Computed values

When the Ba–S pair in Al11Ga25N36 is calculated with VASP (PBE+U), the level above the valence edge is 1.142 eV, the DLTS peak temperature is 575 K, the luminescence energy is 2.19 eV and the radiative electron capture coefficient is 0.699 10⁻¹³ cm³/s.
When a single Sn dopant in HfO2 at a relative chemical potential Δμ(O) of −1 eV is calculated with VASP (HSE06 single points, Freysoldt), the depth of the first electron is 0.770 eV, the optical depth of the first electron is 1.93 eV and the binding energy is 0.000 eV.
When Na-doped SnO (10^17.4 cm⁻³) grown at 610 °C with an anion share of 1 is calculated with our DFT code (r²SCAN) (remark: in holes, at the solubility limit), the log10 of the doping limit per cm³ is 20.00.
When monoclinic TlAlSi2As4 (space group C2/m) is calculated with r²SCAN+rVV10, the formation energy is -0.18 eV per atom.
We ran r²SCAN+rVV10 on rhombohedral BiGaO3 (space group R-3) and found that its volume is 14.5 Å³ per atom.
We ran DFT (r2SCAN) on AuCu3-type ScPd3 and found that its density is 9.63 g/cm³, its energy above competing phases is -56 meV/atom, its cohesive energy is 4.94 eV/atom and its states at Fermi level is 0.62 per eV per atom.
We ran DFT (r2SCAN) on rhombohedral SrNpN2 (space group R-3m) and found that its volume is 16.5 Å³ per atom.
We ran DFT (r2SCAN) on Si: silicon with 1 F, 3 Si and 1 H added, in charge state +2, structure f9f4e7 and found that its energy from the start is 0.36 eV.
We ran hybrid DFT (HSE06) on monoclinic MgSnI4 (space group P2/c) and found that its theoretical band gap is 2.88 eV.
When tetragonal PaIr2B2C (space group I4/mmm) is calculated with DFT (r2SCAN), the largest atomic moment is 0.49 μB, the magnetisation is 0.10 T, the size of the spin polarisation at Fermi level is 50 % and the lead of parallel spins over the best other order is 18 meV per magnetic atom.
When Be-doped BP (10^19.05 cm⁻³) grown at 1100 °C with an anion share of 0.4 is calculated with VASP (PBEsol with hybrid band edges), the log10 of the holes per cm³ is 18.83, the log10 of the compensating charge per cm³ is 14.73 and the supersaturation is 0.0172 eV.
When tetragonal LiMo4B4 (space group P-4m2) is calculated with r²SCAN+rVV10 (remark: the magnetic order is undecided), the net magnetic moment is 0.00 μB per atom.
We ran r²SCAN+rVV10 on monoclinic TlInO2Br2 (space group P2/c) and found that its density is 6.42 g/cm³, its energy above competing phases is 51 meV/atom and its cohesive energy is 3.40 eV/atom.
We ran VASP (PBEsol with hybrid band edges) on GaAs with 40% AlAs, doped with 10^17.6 cm⁻³ Be, grown at 900 °C with anion share 0.5 (remark: in holes, at the solubility limit) and found that its log10 of the doping limit per cm³ is 19.55.
We ran VASP (PBEsol with hybrid band edges) on MoSe2, doped with 10^20 cm⁻³ Nb, grown at 1100 °C with anion share 0.7 and 10^−2.5 bar of hydrogen and found that its log10 of the holes per cm³ is 19.07, its log10 of the compensating charge per cm³ is 16.13 and its supersaturation is -0.573 eV.
When GaAs with Zn impurities at a concentration of 1 × 10¹⁵ cm⁻³ is calculated with VASP (PBEsol), the binding energy is 26.7 meV, the rms radius is 4.38 nm and the freeze-out temperature is 51.7 K.
When the tetragonal LaIr2SiAs (112) surface (space group P4/nmm) is calculated with PET-MAD, the adsorption energy of whole N2 by a learned potential, which relaxed the structures is -0.52 eV.
We ran r²SCAN+D4 on ScOI (space group P4/nmm) and found that its volume is 21.1 Å³ per atom.
When the (100) surface of MgAu9 (space group P2/m) is calculated with DFT (r2SCAN), the surface energy is 0.99 J/m².
We ran DFT (r2SCAN) on trigonal Li2PdF6 (space group P-31m) and found that its net magnetic moment is 0.00 μB per atom.
When LaNiIn (space group C2/m) is calculated with DFT (r2SCAN), the density is 7.57 g/cm³, the energy above competing phases is -36 meV/atom, the cohesive energy is 4.20 eV/atom and the states at Fermi level is 0.53 per eV per atom.
When the (10-10) surface of CaRh3B2 (space group P6/mmm) is calculated with PET-MAD (on structures that it relaxed, not DFT), the barrier to splitting gaseous N2 by a learned potential, which relaxed the structures is 1.06 eV and the barrier to splitting adsorbed N2 by a learned potential, which relaxed the structures is 2.17 eV.
When MgO (space group Fm-3m) is calculated with NEVPT2, the energy of Ni²⁺'s ³T2 band is 1.16 eV, the energy of Ni²⁺'s ³T1(F) band is 1.97 eV and the energy of Ni²⁺'s ³T1(P) band is 3.51 eV.
We ran DFT (r2SCAN) on tetragonal SrCa4O5 (space group I4/m) and found that its volume is 14.5 Å³ per atom.
When the monoclinic Cs2BeO2 (100) surface (space group P21/c) is calculated with r²SCAN+rVV10, the surface energy is 0.27 J/m².
When the 4H polytype of SiC containing 10^18.4 Al dopant atoms/cm³ after 1700 °C growth in a 10^−1 bar hydrogen ambient with anion share 1 followed by annealing at 1200 °C is calculated with VASP (PBEsol with hybrid band edges) (remark: hydrogen from H2 or its compound with the anion, whichever gives it the lower chemical potential), the log10 of the holes per cm³ is 16.17, the log10 of the compensating charge per cm³ is 14.01 and the supersaturation is -0.869 eV.
When orthorhombic Sr3AsN (space group Pnma) is calculated with r²SCAN+rVV10, the density is 4.49 g/cm³ and the cohesive energy is 3.88 eV/atom.
When LuPt2Si2 (space group Fmmm) is calculated with DFT (r2SCAN), the formation energy is -1.03 eV per atom.
We ran DFT (r2SCAN) on the cubic CaRu3C (111) surface (space group Pm-3m) and found that its surface energy is 1.78 J/m².
When monoclinic Rb2Cu9S6 (space group P2) is calculated with PET-MAD corrected by r²SCAN, by classical dynamics, the activation energy of Cu's diffusion in the perfect crystal, in dynamics under a potential corrected by DFT is 0.40 eV.
When the negatively charged NV center with a back tin atom in cubic SiC strained by (−0.5%, −0.5%, −0.5%) is calculated with our DFT code (PBE, 216 sites), the zero-field splitting D is 1015 MHz and the dipolar coupling b of ¹³C at C1 is 21.9 MHz.
When tetragonal AuThNTe (space group P4/nmm) is calculated with hybrid DFT (HSE06), the theoretical band gap is 1.32 eV.